[r2SCAN+rVV10 with HSE06 band edges] P63mc InN(0001)A on Fm-3m SrF2(111): valence offset (film less substrate) = 4.49 eV, conduction offset (film less substrate) = -3.90 eV
[r2SCAN+rVV10 with HSE06 band edges] F-43m ZnSe(110) on Fm-3m SrTe(100): valence offset (film less substrate) = -0.658 eV, conduction offset (film less substrate) = -0.514 eV